With DD-RSH-CAM, we obtain for interstitial Pd in β-Si3N4 (P63/m) a closest palladium–nitrogen distance, charge state +2 of 2.39 angstrom, a closest palladium–nitrogen distance, charge state +1 of 2.40 angstrom, a closest palladium–nitrogen distance, charge state 0 of 2.42 angstrom and a closest palladium–silicon distance, charge state -2 of 2.40 angstrom.